First-principles data

When a Ga atom (bonded to 4 O; 3.41 Å from the defect) at interstitial H (charge -1; as H on metal; nearest metals Ga at 1.6 Å, Ga at 1.9 Å, Ga at 2.9 Å, Ga at 3.0 Å and Ga at 3.4 Å) in amorphous Ga2O3 is calculated with DFT (r2SCAN) (remark: not checked against measurements; a learned potential made the glass; usually not the lowest form at this charge; includes a lasting rearrangement of the glass; without the cell's charged background, about 0.2 eV higher per unit of positive charge; with the core hole its sign may differ), the initial-state Ga 1s binding-energy shift (relative to its element's mean in the defect-free film) is -0.17 eV and the initial-state Ga 1s binding-energy shift (relative to the same atom without the defect) is -0.03 eV. When a Ga atom (bonded to 4 O; to 5 O without the defect; 2.77 Å from the defect) at interstitial H (charge -1; as H on metal; nearest metals Ga at 1.6 Å, Zn at 2.4 Å, Ga at 2.8 Å, Zn at 2.9 Å and Ga at 3.0 Å) in a-In–Ga–Zn–O with cation ratio In:Ga:Zn = 1:4:1 is calculated with DFT (r2SCAN) (remark: not checked against measurements; a learned potential made the glass; usually not the lowest form at this charge; without the cell's charged background, about 0.2 eV higher per unit of positive charge; with the core hole its sign may differ), the initial-state Ga 1s binding-energy shift (relative to its element's mean in the defect-free film) is -0.15 eV and the initial-state Ga 1s binding-energy shift (relative to the same atom without the defect) is -0.02 eV. When a Ga atom (bonded to 5 O; to 4 O without the defect; 3.82 Å from the defect) at an O vacancy (charge +2; the missing O was bonded to 1 Ga and 3 Zn; nearest metals Ga at 2.0 Å, Zn at 2.1 Å, Zn at 2.6 Å, Zn at 2.7 Å and Ga at 3.2 Å) in amorphous GaZnO_x (Ga/Zn = 1/5) is calculated with DFT (r2SCAN) (remark: not checked against measurements; a learned potential made the glass; without the cell's charged background, about 0.2 eV higher per unit of positive charge; with the core hole its sign may differ), the initial-state Ga 1s binding-energy shift (relative to its element's mean in the defect-free film) is 0.26 eV and the initial-state Ga 1s binding-energy shift (relative to the same atom without the defect) is 0.17 eV. When a Ga atom (bonded to 4 O; to 5 O without the defect; 2.20 Å from the defect) at an O vacancy holding one H (charge -1; as H on metal; the missing O was bonded to 3 Ga; nearest metals Ga at 2.0 Å, Ga at 2.2 Å, Ga at 2.2 Å, Ga at 3.4 Å and In at 3.5 Å) in amorphous In-Ga oxide (In:Ga = 1:5) is calculated with DFT (r2SCAN) (remark: not checked against measurements; a learned potential made the glass; it may ionize in a larger cell; metals trap two of the electrons, and in HSE06 such forms are almost never as stable as charge +1; without the cell's charged background, about 0.2 eV higher per unit of positive charge; with the core hole its sign may differ), the initial-state Ga 1s binding-energy shift (relative to its element's mean in the defect-free film) is 0.23 eV and the initial-state Ga 1s binding-energy shift (relative to the same atom without the defect) is 0.18 eV. When a Ga atom (bonded to 5 O; to 6 O without the defect; 2.21 Å from the defect) at an O vacancy holding two H (charge +2; as one H on metal and a hydroxyl; the missing O was bonded to 3 In and 1 Ga; nearest metals In at 2.1 Å, Ga at 2.2 Å, In at 2.2 Å, In at 2.5 Å and In at 3.4 Å) in amorphous InGaO_x (In/Ga = 3/1) is calculated with DFT (r2SCAN) (remark: not checked against measurements; a learned potential made the glass; without the cell's charged background, about 0.2 eV higher per unit of positive charge; with the core hole its sign may differ), the initial-state Ga 1s binding-energy shift (relative to its element's mean in the defect-free film) is 0.02 eV and the initial-state Ga 1s binding-energy shift (relative to the same atom without the defect) is 0.54 eV. We ran DFT (r2SCAN) on a Ga atom (with a share of the trapped electrons; neighbours O at 1.90, 1.90, 2.23 and 2.30 Å; nearest metal Ga at 2.62 Å; 1.48 Å from the defect) at an O vacancy (charge 0; the missing O was bonded to 2 Ga and 1 Zn; nearest metals Ga at 1.5 Å, Ga at 1.5 Å, Zn at 2.3 Å, Ga at 2.9 Å and Ga at 3.3 Å) in amorphous Ga-Zn oxide (Ga:Zn = 2:1) (remark: not checked against measurements; a learned potential made the glass; with the core hole its sign may differ) and found that its initial-state Ga 1s binding-energy shift (relative to its element's mean in the defect-free film) is 0.56 eV and its initial-state Ga 1s binding-energy shift (relative to the same atom without the defect) is 0.52 eV. We ran DFT (r2SCAN) on a Ga atom (bonded to 4 O; 3.07 Å from the defect) at an O vacancy holding one H (charge -1; as H on metal; the missing O was bonded to 2 In, 1 Ga and 1 Zn; nearest metals Ga at 2.1 Å, In at 2.1 Å, Zn at 2.5 Å, In at 2.5 Å and In at 3.6 Å) in amorphous In-Ga-Zn oxide (In:Ga:Zn = 3:2:1) (remark: not checked against measurements; a learned potential made the glass; metals trap two of the electrons, and in HSE06 such forms are almost never as stable as charge +1; includes a lasting rearrangement of the glass; without the cell's charged background, about 0.2 eV higher per unit of positive charge; with the core hole its sign may differ) and found that its initial-state Ga 1s binding-energy shift (relative to its element's mean in the defect-free film) is -0.30 eV and its initial-state Ga 1s binding-energy shift (relative to the same atom without the defect) is -0.20 eV. When a Ga atom (bonded to 4 O; 3.95 Å from the defect) at an O vacancy (charge 0; the missing O was bonded to 3 Ga; nearest metals Ga at 1.5 Å, Ga at 1.5 Å, Ga at 2.0 Å, Ga at 3.2 Å and Zn at 3.3 Å) in amorphous Ga-Zn oxide (Ga:Zn = 5:1) is calculated with DFT (r2SCAN) (remark: not checked against measurements; a learned potential made the glass; with the core hole its sign may differ), the initial-state Ga 1s binding-energy shift (relative to its element's mean in the defect-free film) is -0.09 eV and the initial-state Ga 1s binding-energy shift (relative to the same atom without the defect) is 0.06 eV. We ran DFT (r2SCAN) on a Ga atom (bonded to 4 O; 3.22 Å from the defect) at an O vacancy holding two H (charge 0; as two H on metals; the missing O was bonded to 1 In and 2 Ga; nearest metals Ga at 2.0 Å, In at 2.1 Å, Ga at 2.5 Å, In at 3.0 Å and Ga at 3.4 Å) in a-In–Ga–Zn–O with cation ratio In:Ga:Zn = 2:3:1 (remark: not checked against measurements; a learned potential made the glass; with the core hole its sign may differ) and found that its initial-state Ga 1s binding-energy shift (relative to its element's mean in the defect-free film) is -0.10 eV and its initial-state Ga 1s binding-energy shift (relative to the same atom without the defect) is -0.01 eV. We ran DFT (r2SCAN) on a Ga atom (bonded to 5 O; 3.89 Å from the defect) at an O vacancy with one H 4.2 Å away (charge -1; as H on metal; the missing O was bonded to 1 In and 3 Zn; the metals nearest to the vacant site are Ga at 1.5 Å, In at 1.8 Å, Zn at 2.5 Å, Zn at 2.6 Å and Zn at 3.3 Å) in a-In–Ga–Zn–O with cation ratio In:Ga:Zn = 1:1:4 (remark: not checked against measurements; a learned potential made the glass; metals trap two of the electrons, and in HSE06 such forms are almost never as stable as charge +1; without the cell's charged background, about 0.2 eV higher per unit of positive charge; with the core hole its sign may differ) and found that its initial-state Ga 1s binding-energy shift (relative to its element's mean in the defect-free film) is -0.36 eV and its initial-state Ga 1s binding-energy shift (relative to the same atom without the defect) is -0.04 eV. When a Ga atom (bonded to 5 O; 3.61 Å from the defect) at an O vacancy (charge 0; the missing O was bonded to 3 In; nearest metals In at 1.7 Å, In at 2.1 Å, In at 2.5 Å, In at 3.1 Å and In at 3.1 Å) in a-In–Ga–Zn–O with cation ratio In:Ga:Zn = 4:1:1 is calculated with DFT (r2SCAN) (remark: not checked against measurements; a learned potential made the glass; it may ionize in a larger cell; with the core hole its sign may differ), the initial-state Ga 1s binding-energy shift (relative to its element's mean in the defect-free film) is -0.15 eV and the initial-state Ga 1s binding-energy shift (relative to the same atom without the defect) is 0.12 eV. We ran DFT (r2SCAN) on a Ga atom (bonded to 5 O; 3.93 Å from the defect) at an O vacancy holding two H (charge 0; as two H on metals; the missing O was bonded to 2 In and 1 Ga; nearest metals Ga at 1.7 Å, In at 2.2 Å, In at 2.2 Å, In at 3.6 Å and Ga at 3.7 Å) in amorphous InGaO_x (In/Ga = 1/1) (remark: not checked against measurements; a learned potential made the glass; with the core hole its sign may differ) and found that its initial-state Ga 1s binding-energy shift (relative to its element's mean in the defect-free film) is 0.11 eV and its initial-state Ga 1s binding-energy shift (relative to the same atom without the defect) is 0.01 eV.